Computed values

| formula | space group | functional | remark | net spin moment [μB/atom] |
|---|---|---|---|---|
| MgAl<sub>2</sub>SiN<sub>4</sub> | No. 36 | r²SCAN | - | 0.00 |
| LiYF4 | I41/amd | r²SCAN | - | 0.00 |
| Mg<sub>2</sub>CdV<sub>2</sub>O<sub>8</sub> | No. 64 | r²SCAN | - | 0.00 |
| BeSiN<sub>2</sub> | No. 29 | r²SCAN+rVV10 | - | 0.00 |
| Sc<sub>4</sub>Zr<sub>3</sub>NbN<sub>8</sub> | No. 166 | r²SCAN | - | 0.00 |
| LiNi<sub>3</sub>B<sub>2</sub> | No. 180 | r²SCAN | - | 0.00 |
| RbKHg2Sb2Te5Se | Pmn21 | r²SCANh | - | 0.00 |
| AcGaN<sub>2</sub> | No. 14 | r²SCAN | - | 0.00 |
| MgSnVO<sub>3</sub>F<sub>3</sub> | No. 14 | r²SCAN | the magnetic order is undecided | 0.22 |
| Sc<sub>3</sub>AsSe<sub>3</sub> | No. 214 | r²SCAN+rVV10 | - | 0.00 |
| Cs<sub>2</sub>SrO<sub>2</sub> | No. 72 | r²SCAN | - | 0.00 |
| MgAg<sub>3</sub> | No. 59 | r²SCAN | - | 0.00 |
| La3Ni2S7 | I4/mmm | r²SCAN | - | 0.00 |
| Sr<sub>3</sub>In(BO<sub>3</sub>)<sub>3</sub> | No. 148 | r²SCAN | - | 0.00 |
| PdSnS | Pca21 | rev-vdW-DF2 | - | 0.00 |
| Sc<sub>4</sub>MgHfOs<sub>4</sub> | No. 83 | PBEsol | - | 0.00 |